Simulation summary

Q: What does r2SCAN meta-GGA give for an In atom (with a share of the trapped electrons; neighbours O at 2.10, 2.16, 2.18, 2.20 and 2.57 Å; nearest metal In at 3.04 Å; 1.93 Å from the defect) at an O vacancy (charge 0; the missing O was bonded to 3 In; nearest metals In at 1.8 Å, In at 1.9 Å, In at 2.3 Å, Ga at 3.2 Å and Zn at 3.6 Å) in underdense amorphous InGaZnO₄ of density 4.75 g/cm³ (remark: such values missed their lab check, which had only other elements; a learned potential made the glass)?
A: The quadrupole coupling C_Q of ¹¹⁵In is -173 MHz and the field-gradient asymmetry η is 0.88.